Computed values

Formula	Space group	System	Method	Remark	Surface energy per unit area [J/m²]
Y$_{7}$ZrW$_{4}$N$_{16}$ (yttrium zirconium tungsten nitride)	P$\bar{1}$	(021) facet	r²SCAN	-	1.4
GaCuSi$_{2}$As$_{4}$	I$\bar{4}$	(001) facet	r²SCAN	may be polar	0.9